Simulation summary

We ran rev-vdW-DF2 on an ordered monolayer of the carboxylic acid C11H5F17O2 (R-COOH → RCOO* + ½ H2, R = 1H,1H,2H,2H-perfluorodecyl) on clean titanium (0001) surface (grafting density 2.69 molecules/nm², 1 per simulation cell) (remark: not checked against measurements; r2SCAN+rVV10's magnetism here may be an artefact) and found that its bare-substrate work function is 4.56 eV.

When an ordered monolayer of the phosphonic acid C4H11O3P (R-PO(OH)2 → RPO3H* + ½ H2, R = butyl) on clean platinum (111) surface (grafting density 5 molecules/nm², 1 per simulation cell) is calculated with optB88-vdW on rev-vdW-DF2 geometries (remark: not checked against measurements; noisy by about 0.05 eV), the bare-substrate work function is 5.99 eV.

When an ordered monolayer of the thiol C2H6S (R-SH → RS* + ½ H2, R = ethyl) on bare Ir(111) (3.93 molecules per nm², 1 per cell) is calculated with rev-vdW-DF2 (remark: not checked against measurements), the bare-substrate work function is 5.77 eV.

We ran rev-vdW-DF2 on an ordered monolayer of the carboxylic acid C7H6O2 (R-COOH → RCOO* + ½ H2, R = phenyl) on clean θ-TaN(0001) (Ta-terminated) (grafting density 3.84 molecules/nm², 2 per simulation cell) (remark: not checked against measurements) and found that its bare-substrate work function is 5.26 eV.

We ran optB88-vdW on rev-vdW-DF2 geometries on an ordered monolayer of the sulfonic acid C10H5F17O3S (R-SO3H → RSO3* + ½ H2, R = 1H,1H,2H,2H-perfluorodecyl) on clean tantalum (110) surface (grafting density 2.61 molecules/nm², 1 per simulation cell) (remark: not checked against measurements; noisy by about 0.05 eV) and found that its bare-substrate work function is 4.99 eV.

When an ordered monolayer of the carboxylic acid C11H5F17O2 (R-COOH → RCOO* + ½ H2, R = 1H,1H,2H,2H-perfluorodecyl) on clean copper (110) surface (grafting density 2.79 molecules/nm², 1 per simulation cell) is calculated with optB88-vdW on rev-vdW-DF2 geometries (remark: not checked against measurements; noisy by about 0.05 eV), the bare-substrate work function is 4.77 eV.

We ran optB88-vdW on rev-vdW-DF2 geometries on an ordered monolayer of the phosphonic acid C2H7O3P (R-PO(OH)2 → RPO3H* + ½ H2, R = ethyl) on clean silver (111) surface (grafting density 3.97 molecules/nm², 2 per simulation cell) (remark: not checked against measurements; noisy by about 0.05 eV) and found that its bare-substrate work function is 4.81 eV.

When an ordered monolayer of the thiol C6H6S (R-SH → RS* + H*, R = phenyl, H* on a surface anion) on clean RuO2(110) surface (grafting density 2.55 molecules/nm², 1 per simulation cell) is calculated with rev-vdW-DF2 (remark: not checked against measurements; r2SCAN+rVV10's magnetism here may be an artefact), the bare-substrate work function is 5.68 eV.

When an ordered monolayer of the carboxylic acid C12H24O2 (R-COOH → RCOO* + ½ H2, R = undecyl) on clean NiAl(110) surface (grafting density 3.46 molecules/nm², 2 per simulation cell) is calculated with optB88-vdW on rev-vdW-DF2 geometries (remark: not checked against measurements; noisy by about 0.05 eV), the bare-substrate work function is 4.88 eV.

When an ordered monolayer of the carboxylic acid C12H24O3 (R-COOH → RCOO* + ½ H2, R = 11-hydroxyundecyl) on clean aluminum (111) surface (grafting density 4.15 molecules/nm², 2 per simulation cell) is calculated with rev-vdW-DF2 (remark: not checked against measurements), the bare-substrate work function is 4.23 eV.

When an ordered monolayer of the phosphonic acid C4H11O3P (R-PO(OH)2 → RPO3H* + ½ H2, R = butyl) on clean palladium (111) surface (grafting density 5.09 molecules/nm², 1 per simulation cell) is calculated with optB88-vdW on rev-vdW-DF2 geometries (remark: not checked against measurements; r2SCAN+rVV10's magnetism here may be an artefact; noisy by about 0.05 eV), the bare-substrate work function is 5.59 eV.

We ran optB88-vdW on rev-vdW-DF2 geometries on an ordered monolayer of the amine C8H19N (R-NH2 → RNH2*, R = octyl) on clean nickel (111) surface (grafting density 4.81 molecules/nm², 1 per simulation cell) (remark: not checked against measurements; noisy by about 0.05 eV) and found that its bare-substrate work function is 5.38 eV.